Computed values

[SCAN+rVV10] Pt3TeS5 [Cm] (remark: doubtful: the gap is so narrow that the bands may be crossed or inverted): calculated electronic band gap = 0.12 eV
[r2SCAN+D3(BJ)] monoclinic Li₂TeIBr₅ [Cm], -2% uniaxial strain parallel to [100]: calculated electronic band gap = 2.24 eV
[DFT (PBEsol)] tetragonal MgZnSn₂As₄ (magnesium zinc tin arsenide) [I4̄], -1% equibiaxial strain in (100): calculated electronic band gap = 0.15 eV
[DFT-LDA] MnRh2Al3 [P4/mmm], +0.75% biaxial strain in the (001) plane: density of states N(E) averaged over approximately EF ± 0.2 eV = 0.473 states/eV per atom, spin polarization near the Fermi level = -65.52 %, largest atomic spin magnetic moment = 1.448 μB, strain energy per atom = 1.438 meV atom⁻¹, mean in-plane stress σ∥ (positive = tensile) = 2.659 GPa